Simulation summary

Compound & Space group & System & Method & Lowest optical phonon at the zone centre (negative if imaginary) [cm⁻¹] \\
\hline
Ca3W2N6 & I4/mmm & -1.2% biaxial strain in the (001) plane & PBEsol & 72.04 \\